DFT results

Task: estimate the PET-MAD-S 1.6 (machine-learned potential) result for Cᵢ⁰ in W₃GeSi₅ (No. 8) (vs. pure elements, 27 atoms/cell).
Answer: E_form 3.8 eV

Q: What does DFT-PBEsol give for a neutral N vacancy (next to 3 Ga and 1 Sc) in ScGaAl2N4 (P3m1) (32-atom cell, from the pure elements)?
A: The E_form is 3.0 eV.

Q: What does DFT-PBEsol give for a neutral W vacancy (site 2 of 7) in TaW7N8 (Pm) (32-atom cell, from the pure elements)?
A: The E_form is -2.1 eV.

Q: What does DFT-PBEsol give for V_S⁰ in ordered CdS₀.₅Se₀.₅ (No. 115) (in-plane strain: +3% biaxial, plane: (001), cell size: 32 atoms, μi = μi(pure element))?
A: The E_form is 2.9 eV.